stannite-type Cu2HgSnSe4 by r²SCAN → frequency of the lowest Γ-point optical mode (negative values denote imaginary frequencies) 35.98 cm-1
Sr2Ca2As2S [I4/mmm] by r²SCAN → frequency of the lowest Γ-point optical mode (negative values denote imaginary frequencies) -28.44 cm-1